Calculated properties

[r²SCAN] InB3P4 (P-4m2): lattice parameter a = 3.373 Å, cell length c = 10.18 Å
[r²SCAN] strontium tungsten oxide (C2/c), lead on the strontium site (PbSr), 1 in every 4 substituted: lattice parameter a = 7.700 Å, b = 11.96 Å, cell length c = 5.445 Å, mean distance between the dopant and its 8 nearest neighbours = 2.621 Å, relative change in mean atomic volume = 0.715 %
[DFT-LDA] Ni3CuAl4 (Im-3m), neutral Al-on-Cu antisite, 32-atom cell, from the pure elements (remark: doubtful: it includes the strain energy of another functional's geometry): defect formation enthalpy ΔHf = 0.88 eV
[HISS] SrVZnF6 (P312), (11-20) surface, 5.4 Å film: ionization potential (IP) = 5.82 eV
[PET-OMat-S (machine-learned potential)] Hg2MgBe2Se3Te2 (Cm): transverse elastic wave velocity in the polycrystal = 1.803 km s⁻¹, θD^el = 202.1 K
[PET-MAD-S 1.6 (machine-learned potential)] Zr6C5O (C2/m), neutral zirconium vacancy (VZr) (site 1 of 2), 36 atoms per supercell, pure elements as reference: defect formation enthalpy ΔHf = 6.94 eV
[r²SCAN] BeZn2CdSeTe3 (Cm): conduction-band effective mass = 0.18 m₀
[r²SCAN] Ta2Mo3 (I4/mmm): electronic density of states near the Fermi level (within about 0.4 eV) = 0.543 states/eV per atom
[HSE] TiVAl2 (P4/mmm), neutral aluminum vacancy (Vac(Al)), supercell size: 36 atoms: electronic density of states near the Fermi level (within about 0.4 eV) = 0.521 states/eV per atom
[r²SCAN] FeCd6 (Cmcm): net magnetic moment μ = 0.35 μ_B/atom
[r²SCAN] C-type lutetium disilicate, vanadium on the silicon site, 1 in every 6 substituted: total spin magnetic moment of the cell = 1 μ_B, largest atomic spin magnetic moment = 0.781 μ_B
[PET-OMat-S (machine-learned potential)] PdIn3 (Cmcm): shear modulus (VRH average) = 15.60 GPa, polycrystalline Young's modulus (Hill) = 43.01 GPa, isotropic Poisson ratio (VRH) = 0.378, longitudinal sound speed in the polycrystalline material = 3.108 km s⁻¹, transverse elastic wave velocity in the polycrystal = 1.374 km s⁻¹, θD^el = 163.2 K
[HISS] Ge2SnF8, sheet: calculated widest DOS gap near the Fermi level EF = 5.735 eV, calculated E_LUMO − E_HOMO = 5.735 eV
[GGA-PBEsol] WFePt2 (P4/mmm), (110) surface, 3.8 Å film (remark: doubtful): degree of spin polarisation around EF = -27.42 %
[r²SCAN] rhombohedral Sb (R-3m), Al substituting for Sb, 1 in 32: electronic density of states near the Fermi level (within about 0.4 eV) = 0.193 states/eV per atom
[PET-OMat-S (machine-learned potential)] MgCu2GeTe4 (I-42m), mercury on the copper site (HgCu), 1 in every 10 substituted: substitution energy = 0.31 eV
[DFT-LDA] In4GaAs5 (I4/m): electronic density of states near the Fermi level (within about 0.4 eV) = 0.517 states/eV per atom
[GGA-PBEsol] Cu2CdSnSeTe3 (Cm), P substituting for Te (site 2 of 2), 16.7% P: electronic density of states near the Fermi level (within about 0.4 eV) = 0.367 states/eV per atom
[r²SCAN+rVV10] Fe2Si7GeAs3P5 (P1) (remark: doubtful: it includes the strain energy of another functional's geometry): formation energy from the elements = -0.19 eV/atom
[mBEEF] SrLaAgSe3 (P21/m), (010) surface plane, thickness t = 8.5 Å: ionization potential (IP) = 5.27 eV
[MACE-MPA-0 (machine-learned potential)] RbCrVCl6 (P312): C44 = 5.08 GPa, isotropic Poisson ratio (VRH) = 0.278, longitudinal sound speed in the polycrystalline material = 3.222 km s⁻¹, transverse elastic wave velocity in the polycrystal = 1.787 km s⁻¹, θD^el = 192.2 K
[PET-OMat-S (machine-learned potential)] ScZrSi (P-62m), neutral scandium-on-silicon antisite (ScSi) (next to 6 Sc and 3 Zr), 27 atoms per supercell, pure elements as reference: defect formation enthalpy ΔHf = 3.69 eV
[GGA-PBEsol] Cd6Zn2SSe7 (P3m1), neutral cadmium vacancy (VCd) (site 4 of 6), 48 atoms per supercell, pure elements as reference: defect formation enthalpy ΔHf = 3.03 eV
[rev-vdW-DF2] SrSiO3 (Pm-3m), Bi substituting for Si, 1 in 8 (remark: doubtful: it includes the strain energy of another functional's geometry): substitution energy = 6.10 eV
[PET-MAD-S 1.6 (machine-learned potential)] HfZr2Tl6Ga3 (Fmmm): shear modulus (VRH average) = 35.41 GPa, polycrystalline Young's modulus (Hill) = 91.61 GPa, highest zone-center phonon frequency of the computed cell = 179.8 cm^-1, mixing energy relative to ZrTl2Ga and HfTl2Ga in the I4/mmm structure = 0.383 meV/atom, isotropic Poisson ratio (VRH) = 0.294, longitudinal sound speed in the polycrystalline material = 3.251 km s⁻¹
[GAM] Ni3InSnSe2 (R-3m), neutral tin-on-indium antisite (SnIn), supercell size: 28 atoms: electronic density of states near the Fermi level (within about 0.4 eV) = 0.574 states/eV per atom
[r²SCAN+SOC] Ti5Ta (P-62m): electronic density of states near the Fermi level (within about 0.4 eV) = 1.318 states/eV per atom
[SOGGA] Sc3Bi2Te (C2/c) (remark: doubtful: it includes the strain energy of another functional's geometry): formation energy from the elements = -0.87 eV/atom
[r²SCAN] Ti4NiBi2 (I4/mcm): electronic density of states near the Fermi level (within about 0.4 eV) = 0.990 states/eV per atom
[AM05] MoWO6 (P4mm): calculated E_LUMO − E_HOMO = 0.153 eV
[HSE] Y2PbTe4 (P-1), neutral tellurium vacancy (VTe) (4-fold site), supercell size: 35 atoms (remark: doubtful: the moment doesn't fit the electron count, so bands are partly filled on this k-mesh): calculated widest DOS gap near the Fermi level EF = 0.905 eV, calculated E_LUMO − E_HOMO = 0.000 eV, total spin magnetic moment of the cell = 0.999 μ_B, largest atomic spin magnetic moment = 0.101 μ_B
[GGA-PBEsol] MgSc2Hf (P4/mmm), (110) surface plane, thickness t = 9.0 Å: WF = 3.48 eV